Simulation summary

compound & symmetry & case & theory & remark & result \\
\hline
Nb$_6$Bi & P4/nmm, tetragonal & - & r2SCAN & - & volume 20 Å³/atom \\
Cu$_9$Cd$_3$SnAs$_3$S$_{13}$ & R3, rhombohedral & - & r2SCAN & - & density 4.83 g/cm³; energy above competing phases 49 meV/atom; cohesive energy 3.43 eV/atom \\
ThTeSe$_2$ & P2$_1$/m, monoclinic & - & an optimally tuned hybrid with spin-orbit coupling & - & calculated band gap 1.1 eV \\
LiZrCoSi & F-43m & - & r2SCAN & - & magnetic moment 0.0 μB/atom \\
Cu$_2$BeGe$_2$Si$_3$As$_8$ & P$\bar{4}$, tetragonal & - & HSE06 & - & magnetic moment 0.0 μB/atom \\
BaWO$_3$F$_2$ & Ama2, orthorhombic & - & HSE06 & without LO-TO splitting & highest zone-center phonon 990 cm-1 \\
CdAlBiTe & R3m & temperature: 600, bands: hse06, carriers: holes, doping: 19 & AMSET without the carriers' screening of phonons (r²SCAN's bands fitted to HSE06's, with spin-orbit coupling) & - & mobility of holes at 600 K by AMSET 319 cm²/(V s); mobility of holes at 600 K by AMSET along the second-best axis 452 cm²/(V s); share of polar phonons in the pure crystal's scattering of holes at 600 K 92 %; rate at which polar phonons scatter holes in the pure crystal at 600 K 32.4 per ps; mobility with 10¹⁹ holes per cm³ at 600 K by AMSET 164 cm²/(V s); conductivity with 10¹⁹ holes per cm³ at 600 K by AMSET 269 S/cm \\
BaOsIrB$_2$ & I$\bar{4}$m2, tetragonal & - & r²SCANh & - & volume 18 Å³/atom \\
Ba$_2$HfO$_4$ & I4/mmm, tetragonal & - & G₀W₀@r²SCAN (with r²SCAN's spin-orbit coupling added) & - & calculated least direct gap by G0W0 with spin-orbit coupling 5.48 eV; calculated excess of the least direct gap over the band gap by G0W0 with spin-orbit coupling 0.16 eV \\
BeAlAsSe & R3m, rhombohedral & - & r²SCAN+rVV10 & - & shear modulus 46 GPa; Young's modulus 115 GPa \\
ordered Sn$_{0.5}$Ge$_{0.5}$Te & R3m, rhombohedral & - & HSE06 & - & calculated least direct gap 0.87 eV \\
AuInGeTe4 & I-4 & - & r2SCAN & - & volume 33 Å³/atom \\